DFT results

polar orthorhombic (Pca21) HfO2 with Ba on 6.25% of the cation sites and compensating vacancies on 3.12% of the O sites, 0 GPa, Hf30Ba2O62 quasirandom supercell, single configuration; HSE (remark: not checked against measurements); a-axis length: 5.293 Å; unit-cell parameter b: 5.038 Å; lattice constant c: 5.123 Å